First-principles data

With DFT (r2SCAN), we obtain for substitutional Ag on the Cd site in cadmium stannate (Cd2SnO4) in Pbam, #55 (site fraction 1/8) a total spin magnetic moment of the cell of 1 Bohr magnetons and a largest local magnetic moment (spin contribution) of 0.421 Bohr magnetons.

With PBEsol+DMFT, we obtain for substitutional Cu on the Ru site in Sc3Ru3BP2 in P-62m, #189 (11.1% Cu substitution) a maximum long-time d-shell magnetic moment in the paramagnetic phase of 0.230 Bohr magnetons and a maximum equal-time d-shell moment of 1.492 Bohr magnetons.

Calculations on a (100) slab of Y2Pd2Au in P4/mbm, #127 (11.1 Å thick film) with DFT (r2SCAN) yield a work function φ of 3.23 eV.

With r²SCAN+rVV10, we obtain for substitutional In on the Si site (site 1 of 2) in LaYSiO5 in Pc, #7 (site fraction 1/4) a theoretical max. energy gap near EF of 3.324 eV and a theoretical gap between the highest occupied and lowest unoccupied levels of 1.056 eV.

Calculations on Ti3Cu4Al2 in P-3m1, #164 with hybrid DFT (HSE06) yield a net magnetic moment μ of 0.21 μB per atom.

Calculations on a neutral W-on-Mn antisite (site 1 of 4) in ordered W0.75Mo0.25Mn2 in P3m1, #156 (36-atom simulation cell, with respect to the elemental phases) with DFT-PBEsol yield a defect formation energy of 1.31 eV.

With DFT-PBEsol, we obtain for V2MoGe6 in C222, #21 (remark: without LO-TO splitting) a highest Γ-point phonon frequency of 285 1/cm.

With SCAN, we obtain for substitutional Au on the Nb site in NbRu2Al in Fm-3m, #225 (site fraction 1/8) a density of electronic states g(E) within roughly 0.4 eV on either side of the Fermi level of 0.250 states/eV per atom.

Calculations on a (100) slab of HfZrAg in I4mm, #107 (8.0 Å thick film) with r²SCAN+D3(BJ)-ATM+SOC yield a density of electronic states g(E) within roughly 0.2 eV on either side of the Fermi level of 0.960 states/eV per atom.

With HSE06+D3, we obtain for ordered Si0.5Ge0.5SSe in P2_1, #4 a theoretical band gap of 3.25 eV.

With hybrid DFT (HSE06), we obtain for Mg9In2Al in P4/mmm, #123 a density of electronic states g(E) within roughly 0.4 eV on either side of the Fermi level of 0.348 states/eV per atom.

Calculations on a (110) slab of CoSn4 in I4_1/acd, #142 (8.7 Å thick film) with hybrid DFT (HSE06) yield a work function φ of 4.25 eV.

Calculations on a (100) slab of SrGaAlSe4 in P4/nbm, #125 (3.8 Å thick film) with DFT (r2SCAN) yield a theoretical band gap of 2.89 eV.

Calculations on a (110) slab of NbPdGa in I4mm, #107 (10.2 Å thick film) with DFT-PBEsol yield an E_surf of 1.95 J/m².

With DFT (r2SCAN), we obtain for K2NbCl6 in P-3m1 an E_form of -1.85 eV per atom. Measurements on K2NbCl6 (Fm-3m) find a formation enthalpy of -1594 kJ/mol.

With DFT-PBEsol, we obtain for substitutional Zn on the Al site (4-fold site) in Sr2Pt4CuAl3 in P-4m2, #115 (site fraction 1/12) an energy of substitution of 0.65 eV.